DFT results

We ran r2SCAN on r2SCAN+rVV10 geometries on a surface N atom (bonded to 2 H and Al, and to Si of the adsorbate; 0.1 Å above the adsorbate-free surface's top heavy atom) beside the adsorbed product of the step N-H* + SiCl4 → N-SiCl3* + HCl on AlN(10-10), with one NH2 on each top Al and one H on each top N (coverage 1.08 per nm²) (remark: the product may have lower forms) and found that its Q_Bader of N (ground state) is -1.67 e and its Bader charge of N with the core hole (hole charge included) is -1.47 e.